DFT results

## BiSbSeTe2, sheet
HSE06@PBE results
remark: doubtful
E_vac − E_CBM: 4.4 eV

## ordered InP0.6As0.4 (space group I-4m2)
GGA-PBEsol results
formation enthalpy: -0.2 eV atom⁻¹